DFT results

O-deficient site (V_O) with added N close to the a-SiO₂/a-InGaZnO₄ interface, 1.3 Å into the amorphous InGaZnO4 from interface 1 by r2SCAN (remark: one site in one model; a metastable level in HSE06; the glass itself may hold the carrier; the passivant doesn't stay bonded at the defect; includes a wider rearrangement of the stack; the same calculation in HSE06 missed its lab check) → transition level above valence band of amorphous InGaZnO4 (+3/+2) 0.86 eV